Simulation summary

crystal & symmetry & case & theory & remark & result \\
\hline
Hf2 S7 Se3 Zr3 & Cm, monoclinic & ultrathin sheet, 2 layers & r²SCAN+rVV10 & - & ionisation energy 6.3 eV \\
Co1 Mn1 O4 & Imma, orthorhombic & (110) facet, 8.0 Å film & GGA-PBEsol & doubtful & ionisation energy 5.9 eV \\
Ru2 Si2 Zr1 & I4/mmm, tetragonal & - & GGA-PBEsol & without LO-TO splitting & highest Γ-point phonon frequency 493 cm-1 \\
Ge1 La3 N1 & P4/mbm, tetragonal & (100) facet, 10.5 Å film & rev-vdW-DF2 & - & WF 2.5 eV \\